First-principles data

| Crystal | Space group | System | Method | Cell volume per atom [A^3/atom] |
|---|---|---|---|---|
| cubic La₄Ge₃ | I-43d | without spin polarization | DFT (r2SCAN) | 29.7 |
| ScCo2Ga3 | P6/mmm | - | DFT-PBEsol | 14.3 |